* cubic silicon (Fd-3m, #227), interstitial hafnium atom at a 90° Shockley partial dislocation, Burgers vector 1/6⟨112⟩, line along ⟨110⟩, glide plane (111), core structure: glide set, with the single-period reconstruction, one defect per 15.4 Å of line: HSE06 on r2SCAN geometries (remark: not checked against measurements) charge transition level ε(+1/0) in the bulk, relative to the VBM 0.95 eV, charge transition level ε(0/-1) in the bulk, relative to the VBM 1.10 eV
* excess chlorine atom in a-Ta4N5, one structural model, energetically preferred site, distances to Ta: 2.41, 2.74, 2.81, 2.99 Å: r2SCAN (remark: a most stable site has a host atom moved to another place, and a lower one may have been missed; a learned potential made the glass) lowest of the three Cl vibrational frequencies with host atoms fixed 186 cm^-1, intermediate of the three vibrational eigenfrequencies of the Cl atom in a static host 211 cm^-1, chlorine vibrational wavenumber in the fixed host (highest of three modes) 319 cm^-1
* gaseous CoCp(vtms), name: (cyclopentadienyl)(vinyltrimethylsilane)cobalt: r2SCAN-D4//ωB97X-D3(BJ) (remark: not checked against measurements) vertical ionisation energy (VIE) 7.09 eV, electron affinity at the fixed neutral geometry 0.55 eV, electron affinity E(optimized neutral) − E(optimized anion) 1.07 eV, anion VDE 1.11 eV
* CH3CH2OH adsorbed on Mo(110) precovered with 1.1 PhMe per nm², 1.75 nm² of surface per periodic cell: rev-vdW-DF2 shortest adsorbate-to-substrate O–Mo bond distance 2.31 Å, length of the longest C-H bond within the adsorbed species 1.11 Å, C–C bond length in the adsorbate 1.51 Å, intra-adsorbate C–O bond length 1.46 Å, intra-adsorbate O–H bond length 0.99 Å
* Mn adatom on clean wz-ZnO(10-10), single-adatom limit: transition-state theory on HSE06//r2SCAN+rVV10 with r2SCAN+rVV10's prefactor (remark: the same calculation in r2SCAN+rVV10 missed its lab check on barriers; the adatom is metastable, as it's lower once it enters or rearranges the surface) jump rate per path in the next-easiest direction after the easiest at 25 °C 2.8e-10 s⁻¹, jump rate per path in the next-easiest direction after the easiest at 100 °C 1.1e-05 s⁻¹, jump rate per path in the next-easiest direction after the easiest at 250 °C 1.8 s⁻¹, jump rate per path in the next-easiest direction after the easiest at 400 °C 1400 s⁻¹
* gas-phase reaction Cu(hfac)(PH3) → Cu(hfac) + PH3, hfac: hexafluoroacetylacetonato: a collision-limit estimate on CCSD(T)//PBE0-D3(BJ) (remark: not checked against measurements) log10 k∞ (s⁻¹), upper bound, 200 °C 1.0, log10 k∞ (s⁻¹), upper bound, 300 °C 3.8, log10 k∞ (s⁻¹), upper bound, 400 °C 5.8
* Ir(111) slab with a p(2×2) array of O adatoms in threefold fcc positions (¼ monolayer), C atom (bonded to H, 2 C and Ru; one of 7 alike) of intact adsorbed Ru(EtCp)2, surface coverage 0.98 nm⁻²: RPBE ΔSCF on r2SCAN+rVV10 geometries (remark: not checked against measurements; partly dissociated, with a bond stretched by over 18%; the hole is probably overscreened in this small cell) core-level C 1s binding-energy shift (relative to C bonded to H, 2 C and Ru in gaseous Ru(EtCp)2, a mean over 7 such atoms, after adding the adsorbate-free surface's work function) 0.79 eV
* gas-phase ligand exchange MoH2(EtCp)2 + SiH3N(CH3)2 → MoH(N(CH3)2)(EtCp)2 + SiH4: ωB97M-V//ωB97X-D3(BJ) transmission coefficient κ (Eckart tunneling, highest TS, 100 °C) 1, transmission coefficient κ (Eckart tunneling, highest TS, 200 °C) 1, transmission coefficient κ (Eckart tunneling, highest TS, 300 °C) 1, transmission coefficient κ (Eckart tunneling, highest TS, 400 °C) 1